Computed values

formula & case & method & remark & result \\
\hline
otherwise H-covered Si(110) & band of the bend of H bonded to two Si (one mode per cell) at the reacting site after the step SiH2Cl* → SiH* + HCl(g) (at two bonded surface atoms (Si-SiH2Cl and Si-H)), 1.3 nm² cell & r2SCAN+rVV10 & not checked against measurements; the product may have lower forms & per-cell infrared absorption intensity for light polarized normal to the surface 2.0 km/mol \\
α-cristobalite SiO2(101) surface with 4.9 single silanol groups per nm² & band of the Si-O stretch of OH bonded to Si (mixed with the motion of the slab's own bonds; bend of OH bonded to Si; 7 modes per cell) at the reacting site before the step Hf-O-H* + ZrCl4 → Hf-O-ZrCl3* + HCl (earlier: HfCl4 binds at O-H and loses Cl as HCl, then H2O replaces the grafted group's Cl with OH, releasing HCl (three times)), 1.6 nm² supercell & DFT (PBEsol) & not checked against measurements; rough, from few k-points & in-plane IR intensity per cell (x + y) 670 km/mol \\
amorphous InGaZnO4 surface model (OH coverage = 6.9 nm⁻²) & band of the Ga-O stretch of O bonded to two Ga and In (mixed with the In-O stretch of O bonded to two Ga and In; one mode per cell) at the reacting site after the step O-GaMe2* + H2O → O-GaMe(OH)* + CH4 (earlier: GaMe3 binds at O-H and loses Me as CH4), 1.2 nm² supercell & DFT (PBEsol) & not checked against measurements; one small patch, and a learned potential made the glass; the product may have lower forms & per-cell infrared absorption intensity for light polarized normal to the surface 16 km/mol \\
β-Si3N4(0001) with 6.0 NH2 and 6.0 NH per nm² & band of the C-C stretch of CH bonded to two C (mixed with the Si-C stretch of C bonded to two C and Si; bend of CH bonded to two C; the 3rd highest in wavenumber of 3 such; one mode per cell) at the reacting site after the step N-H* + SiPh(OMe)3 → N-SiPh(OMe)2* + MeOH, 1.5 nm² cell & DFT (PBEsol) & not checked against measurements; the product may have lower forms; rough, from few k-points & in-plane IR intensity per cell (x + y) 41 km/mol \\
hydroxylated monoclinic HfO2(-111), with 2.3 terminal OH and 2.3 bridging OH per nm² & band of the Hf-O stretch of OH bonded to two Hf (mixed with the bend of OH bonded to two Hf; antisymmetric Hf-O stretch of O bonded to four Hf; the lower in wavenumber of 2 such; one mode per cell) at the reacting site before the step O-H* + O-Hf(OH)3* → (O)2Hf(OH)2* + H2O (earlier: HfCl4 binds at O-H and loses Cl as HCl, then H2O replaces the grafted group's Cl with OH, releasing HCl (three times)), 1.3 nm² cell & r2SCAN+rVV10 & not checked against measurements; less sure, as it couples to atoms that were held & per-cell infrared absorption intensity for light polarized normal to the surface 2.0 km/mol \\